DFT results

tetragonal MnAu4Cd3 (space group I4/mmm, no. 139)
functional: WC
remark: doubtful: it includes the strain energy of another functional's geometry
formation energy: -0.14 eV/atom

monoclinic AlSBr (space group P2_1/m, no. 11)
functional: MS0
remark: doubtful: it includes the strain energy of another functional's geometry
formation energy: -1.27 eV/atom

rhombohedral silver indium selenide (AgInSe2) (space group R-3m, no. 166)
functional: PBEsol
formation energy: -0.33 eV/atom
experiment: AgInSe2 (I-42d): formation enthalpy = -241.8 kJ/mol

Y4PtAl3 (space group Pmm2)
functional: r2SCAN
formation energy: -0.71 eV/atom

RhNiTi2Al4 (space group Imm2)
functional: SevenNet-0 (machine-learned potential)
remark: doubtful: it relaxed to a cell whose proportions differ from the given one's by over 8%
formation energy: -0.65 eV/atom

Sr9Te2SeC9 (space group P-62m)
functional: SCAN+rVV10
remark: doubtful: it includes the strain energy of another functional's geometry
formation energy: -0.65 eV/atom

orthorhombic CuPt (space group Pmma, no. 51)
functional: r2SCAN
formation energy: -0.13 eV/atom

monoclinic PdAu2F5 (space group C2/m, no. 12)
functional: vdW-DF-cx
remark: doubtful: it includes the strain energy of another functional's geometry
formation energy: -0.83 eV/atom

rhombohedral ScInSe3 (space group R3m, no. 160)
functional: SG4
remark: doubtful: it includes the strain energy of another functional's geometry
formation energy: -1.05 eV/atom

orthorhombic Pb2Al2O5 (space group Immm, no. 71)
functional: SOGGA
formation energy: -1.72 eV/atom

cubic germanium diselenide (GeSe2) (space group Pa-3, no. 205)
functional: rev-vdW-DF2
formation energy: -0.10 eV/atom
experiment: GeSe2 (phase not stated): formation enthalpy = -93.2 kJ/mol (single crystal, 298.15 K, mean of two discrepant calorimetric methods, uncertainty 12 kJ/mol, fluorine combustion)

hexagonal Ca2Ag (space group P-62m, no. 189)
functional: r2SCAN-L
remark: doubtful: it includes the strain energy of another functional's geometry
formation energy: -0.20 eV/atom

hexagonal UIr6Ge6 (space group P6/mmm, no. 191)
functional: r2SCAN
remark: not the ground state
formation energy: -0.27 eV/atom

rhombohedral Ti3MoN4 (space group R-3m, no. 166)
functional: r2SCAN
formation energy: -1.55 eV/atom

cubic TiMnFe4 (space group F-43m, no. 216)
functional: PBEsol
formation energy: -0.13 eV/atom

monoclinic YAlTa2O8 (space group P2, no. 3)
functional: PBEsol
formation energy: -3.13 eV/atom

tetragonal Mg4ZrTaFe2Rh8 (space group I4/mmm, no. 139)
functional: PBEsol
formation energy: -0.48 eV/atom

monoclinic Pb3HfTi2O9 (space group Pm, no. 6)
functional: revTPSS
remark: doubtful: it includes the strain energy of another functional's geometry
formation energy: -2.41 eV/atom

BaSrZr2O6 (space group Pmma), Pmma order with 67% unlike pairs
functional: MACE-MPA-0 (machine-learned potential)
formation energy: -3.38 eV/atom

ZrAu3 (space group Pmmn)
functional: r2SCAN
formation energy: -0.55 eV/atom

rhombohedral CsTcF6 (space group R-3m, no. 166)
functional: PBEsol
formation energy: -2.32 eV/atom

hexagonal Co5Cu (space group P-6m2, no. 187)
functional: PET-OMat-S (machine-learned potential)
formation energy: 0.04 eV/atom

monoclinic Li2HgSiS3Se (space group Cm, no. 8)
functional: LDA
remark: doubtful: it includes the strain energy of another functional's geometry
formation energy: -0.90 eV/atom

monoclinic Sn3In6Te11Se (space group Cm, no. 8)
functional: PET-OMat-S (machine-learned potential)
remark: doubtful: it includes the strain energy of another functional's geometry
formation energy: -0.28 eV/atom